atomic Cl adsorbed on fluorinated β-Ga2O3(010), with 2.9 terminal F and 8.7 bridging F per nm², coverage 0.73 per nm² by rev-vdW-DF2//r²SCAN+rVV10 (remark: not checked against measurements; the surface is metastable, as it has a lower form) → energy of adsorption, negative when adsorption is favorable -0.93 eV, E_ads (vs. ½ Cl2) 0.49 eV
HF adsorbed on Si(111), with one F on each top Si atom, coverage 0.87 per nm², intact by RPA+rSE@PBEsol//r²SCAN+rVV10 (remark: not checked against measurements; an idealized termination) → energy of adsorption, negative when adsorption is favorable -0.14 eV
EtOH adsorbed on θ-TaN(0001), with a full layer of NH in the places of the next N, coverage 1.12 × 10¹⁴ cm⁻², molecular state by r²SCAN+rVV10 (remark: not checked against measurements; an idealized termination) → energy of adsorption, negative when adsorption is favorable -0.48 eV
SiH(NMe2)3 adsorbed on amorphous HfO2 with 6.7 OH per nm², coverage 0.84 × 10¹⁴ cm⁻², molecular state by ωB97M-V//r²SCAN+rVV10 (remark: not checked against measurements; one small patch, and a learned potential made the glass) → energy of adsorption, negative when adsorption is favorable -1.31 eV
MoCl3* on the Mo/N-terminated β-Mo2N(001) surface by optB88-vdW//rev-vdW-DF2 (remark: the same calculation in rev-vdW-DF2 missed its lab check; some starts fell apart, so it may be short-lived) → Ead (negative = bound) -5.29 eV, formation energy, ΔE_form, using solid Mo, HCl gas and H2 gas as references -4.50 eV
SiH3(NiPr2)/α-cristobalite SiO2(101), single-silanol density 4.9 nm⁻², coverage 0.61 × 10¹⁴ cm⁻², molecular state by ωB97M-V//r²SCAN+rVV10 (remark: the same calculation in r2SCAN+rVV10 missed its lab check) → energy of adsorption, negative when adsorption is favorable -0.79 eV
MoOBr3 on C-precovered Mo(110) (8.9 C/nm²), periodic surface cell of 1.12 square nanometres by RPBE//rev-vdW-DF2 (remark: the same calculation in rev-vdW-DF2 missed its lab check on clean surfaces; the surface itself rearranges; an adsorbed state may be short-lived; the layer has a lower arrangement that the search missed; may include a further rebuilding of the surface) → Ead (negative = bound) -3.37 eV, ΔE_ads relative to the clean surface (positive = weaker adsorption) 0.32 eV
HNEt2 adsorbed on bare Co(0001), coverage 1.19 per nm², intact by vdW-DF2 (remark: the same calculation in r2SCAN+rVV10 missed its lab check) → energy of adsorption, negative when adsorption is favorable -0.75 eV
Ir(211) with adsorbed CH2CO by RPBE//rev-vdW-DF2 (remark: the same calculation in rev-vdW-DF2 missed its lab check) → Ead (negative = bound) -1.55 eV, E_f [CH4(g)/H2O(g)/H2(g) reference] 2.40 eV
AlCl3 adsorbate on bixbyite Y2O3(111) bearing 3.1 bridging F per nm² from fluorination, coverage 0.52 × 10¹⁴ cm⁻², molecular state by ωB97M-V//r²SCAN+rVV10 (remark: not checked against measurements; counts from the monomer, though the vapour can be largely dimers) → energy of adsorption, negative when adsorption is favorable -3.66 eV
GaMe3 adsorbed on hydroxylated monoclinic ZrO2(-111), with 4.5 bridging OH per nm², coverage 0.75 × 10¹⁴ cm⁻², molecular state by RPA@PBEsol//r²SCAN+rVV10 (remark: not checked against measurements; a bond of the surface opens) → energy of adsorption, negative when adsorption is favorable -1.14 eV
CoCp2 adsorbed on hydroxylated anatase TiO2(001), with 4.7 terminal OH per nm², coverage 0.78 × 10¹⁴ cm⁻², molecular state by HSE06-D3//r²SCAN+rVV10 (remark: not checked against measurements; the program warned about an electronic state; the gap nearly closes, so it's sensitive to the cell and method; the real surface's reconstruction is left out) → energy of adsorption, negative when adsorption is favorable -0.80 eV
cyclo[CH(CH3)CH2CH2CH2CH2]/PtSi(011), Si-terminated (axes b < a < c) by RPBE//rev-vdW-DF2 (remark: the same calculation in rev-vdW-DF2 missed its lab check) → Ead (negative = bound) 0.30 eV, ΔE_form (ref. CH4(g) and H2(g)) 5.15 eV
Ni(111) with adsorbed SiHCl3 by rev-vdW-DF2 (remark: this method missed its lab check; some starts fell apart, so it may be short-lived) → Ead (negative = bound) -0.43 eV, E_f [HCl(g)/SiH4(g)/H2(g) reference] -2.85 eV
CH3NH2 on Al/Ni-terminated NiAl(110) by RPBE//rev-vdW-DF2 (remark: the same calculation in rev-vdW-DF2 missed its lab check) → Ead (negative = bound) -0.52 eV, E_f [CH4(g)/NH3(g)/H2(g) reference] 0.64 eV
CO2 adsorbed on hydroxylated wurtzite ZnO(10-10), with 3.0 terminal OH, 3.0 bridging OH and 3.0 H2O per nm², coverage 0.75 per nm², intact by RPBE-D3//r²SCAN+rVV10 (remark: not checked against measurements; at best metastable, as a reacted form is lower in r2SCAN+rVV10) → energy of adsorption, negative when adsorption is favorable -0.30 eV